Simulation summary

PBE0 run on rubidium hexafluorozirconate (Rb2ZrF6) (space group #87) finished: magnetic moment = 0.00 μ_B/atom
DFT (PBEsol) run on Au2 O4 Rh1 Zn1 (space group #10) finished: mean linear thermal expansion coefficient at room temperature (full QHA, PBEsol) = 8.8 ppm/K, absolute ratio of negative- to positive-Grüneisen mode contributions to thermal expansion at room temperature (PBEsol) = 1 %